Simulation summary

## monoclinic HfO₂, Ba_Hf–W_Hf, charge +1, spin 1/2, about C1 symmetry, nucleus: O with 3 Hf at 2.05 to 2.12 Å, 2.65 Å from the atom with the most spin
r2SCAN on HSE06 geometries results
remark: a lower, rearranged state exists; in a test radical the isotropic part was over 25% off the all-electron value
a_iso(¹⁷O): -8.17 MHz
anisotropic part b of the ¹⁷O hyperfine interaction (A∥ = a_iso + 2b): -5.07 MHz